First-principles data

CaPd2Sn (space group Pmmn), (100) surface, 11.4 Å film; r2SCAN-L; D(E) averaged from about 0.2 eV below to about 0.2 eV above E_F 0.459 states/eV per atom
Ir3Zn(11-20) (space group P-6m2), slab thickness = 8.2 Å; PBEsol; D(E) averaged from about 0.2 eV below to about 0.2 eV above E_F 1.088 states/eV per atom